Bi$_{2}$Sb$_{4}$Se$_{3}$Te$_{6}$ [No. 156], Pb incorporated on the Bi sublattice (next to 6 Te), 1 out of 6 | LDA (remark: doubtful: it includes the strain energy of another functional's geometry) | substitution energy 0.15 eV
Cu2O [Pn-3m], Ru substituting for Cu, 1 in 16 | HSE06 (remark: doubtful: it includes the strain energy of another functional's geometry) | substitution energy 1.79 eV
GeS2 [Fdd2], Si substituting for Ge (site 1 of 2), 1 in 12 | N12 (remark: doubtful: it includes the strain energy of another functional's geometry) | substitution energy -0.93 eV
ilmenite-type calcium stannate, Co incorporated on the Ca sublattice, 1 out of 8 | PBEsol | substitution energy 6.06 eV
InGa$_{5}$P$_{4}$As$_{2}$ [No. 21], Se incorporated on the As sublattice, 1 out of 4 | vdW-DF-cx (remark: doubtful: it includes the strain energy of another functional's geometry) | substitution energy 0.40 eV
Heusler HfNi2Al [Fm-3m], Ti substituting for Hf, 1 in 8 | HSE06 | substitution energy 0.05 eV
BaMgH4 [Cmcm], Bi substituting for Mg, 1 in 8 | SevenNet-l3i5 (machine-learned potential) | substitution energy 2.32 eV
CrMo$_{2}$CN$_{2}$ [No. 187], P incorporated on the N sublattice, 1 out of 8 | MACE-MPA-0 (machine-learned potential) | substitution energy 1.26 eV
chalcopyrite copper gallium diselenide, Te incorporated on the Ga sublattice, 1 out of 8 | PBEsol+D3(BJ) (remark: doubtful: it includes the strain energy of another functional's geometry) | substitution energy 2.92 eV
Au$_{4}$Ga$_{3}$Sb$_{3}$ [No. 156], Zn incorporated on the Au sublattice (site 3 of 4), 1 out of 12 | r2SCAN+SOC (remark: doubtful: it includes the strain energy of another functional's geometry) | substitution energy 0.62 eV
HfTiIr$_{4}$Zn$_{2}$ [No. 123], Zr incorporated on the Ti sublattice, 1 out of 4 | PET-OMat-S (machine-learned potential) | substitution energy 0.18 eV
Ga$_{5}$Al$_{3}$N$_{6}$P$_{2}$ [No. 8], Ge incorporated on the P sublattice (next to 3 Al and 1 Ga), 1 out of 4 | HSE06 (remark: doubtful: it includes the strain energy of another functional's geometry) | substitution energy 2.82 eV
Mg$_{2}$YSi$_{2}$ [No. 10], Sn incorporated on the Si sublattice, 1 out of 12 | r2SCAN | substitution energy 0.51 eV
V$_{7}$Mo [No. 166], Ti incorporated on the Mo sublattice, 1 out of 4 | PET-OMat-S (machine-learned potential) | substitution energy 0.46 eV
Sr2Ir2GaGe [P4mm], Zn substituting for Ge, 1 in 4 | OFR2 (remark: doubtful: it includes the strain energy of another functional's geometry) | substitution energy 1.00 eV
MgMnP [P4/nmm], Sn substituting for Mg, 1 in 8 | HSE06 (remark: doubtful) | substitution energy 2.06 eV
rutile germanium dioxide [No. 136], vanadium incorporated on the Ge sublattice, 1 out of 8 | PBEsol | substitution energy -1.88 eV
BiGaO3 [Pcca], Zr substituting for Bi, 1 in 8 | r2SCAN | substitution energy -4.37 eV
SnSb$_{2}$Te$_{4}$ [No. 166], Pt incorporated on the Sn sublattice, 1 out of 4 | rVV10 (remark: doubtful) | substitution energy 1.16 eV
Rb2VCl4Br2 [I4/mmm], Sr substituting for Rb, 1 in 8 | MACE-MPA-0 (machine-learned potential) | substitution energy -2.51 eV
Ni$_{5}$Ge$_{3}$ [No. 193], Si incorporated on the Ge sublattice, 1 out of 12 | SOGGA (remark: doubtful: it includes the strain energy of another functional's geometry) | substitution energy -0.78 eV
GeSiO4 [Cmmm], As substituting for O (next to 2 Ge and 1 Si), 1 in 32 | mBEEF (remark: doubtful: it includes the strain energy of another functional's geometry) | substitution energy 9.85 eV
fluorite calcium fluoride, Er incorporated on the Ca sublattice, 1 out of 8 | PBEsol | substitution energy 0.93 eV
Sr$_{3}$AlO$_{4}$F [No. 140], Ca incorporated on the Sr sublattice (10-fold site), 1 out of 12 | PBEsol | substitution energy 0.39 eV
MgZn$_{4}$ [No. 12], Ga incorporated on the Zn sublattice (site 1 of 2), 1 out of 24 | LDA (remark: doubtful: it includes the strain energy of another functional's geometry) | substitution energy -0.08 eV
Ga$_{3}$Al$_{3}$PAs$_{5}$ [No. 1], S incorporated on the As sublattice (site 2 of 5), 1 out of 10 | PET-OMat-S (machine-learned potential) | substitution energy -0.26 eV
MgNi$_{4}$P$_{2}$ [No. 136], Al incorporated on the Mg sublattice, 1 out of 4 | LDA (remark: doubtful: it includes the strain energy of another functional's geometry) | substitution energy 1.16 eV
Au$_{3}$Ag$_{7}$Zn [No. 143], Li incorporated on the Au sublattice, 1 out of 9 | HSE06 (remark: doubtful: it includes the strain energy of another functional's geometry) | substitution energy -0.54 eV
B1 scandium monoselenide, Na incorporated on the Sc sublattice, 1 out of 16 | r2SCAN+SOC | substitution energy -0.20 eV
Ba$_{2}$AlTe$_{4}$ [No. 11], I incorporated on the Te sublattice (site 1 of 3), 1 out of 16 | LDA (remark: doubtful: it includes the strain energy of another functional's geometry) | substitution energy -0.50 eV
rhombohedral BiAlO$_{3}$ [No. 161], Rh incorporated on the Bi sublattice, 1 out of 8 | LDA (remark: doubtful: it includes the strain energy of another functional's geometry) | substitution energy 3.27 eV
H$_{3}$Sn$_{2}$PCO$_{3}$Cl$_{2}$ [No. 2], Ge incorporated on the P sublattice, 1 out of 4 | HSE06 (remark: doubtful: it includes the strain energy of another functional's geometry) | substitution energy 3.90 eV